r2SCAN meta-GGA run on Ba2Fe2Al2H13 [P1], element: Fe finished: range of ⁵⁷Fe Mössbauer isomer shifts across sites = 0.11 mm/s, QS of ⁵⁷Fe = 0.45 mm/s
r2SCAN meta-GGA run on Cd3Fe(SO4)4 [Pm], element: Fe finished: range of ⁵⁷Fe Mössbauer isomer shifts across sites = 0.00 mm/s, QS of ⁵⁷Fe = 3.21 mm/s
r2SCAN meta-GGA run on BaFe2O4 (barium monoferrite) [Ama2], element: Fe finished: range of ⁵⁷Fe Mössbauer isomer shifts across sites = 0.00 mm/s, QS of ⁵⁷Fe = 0.42 mm/s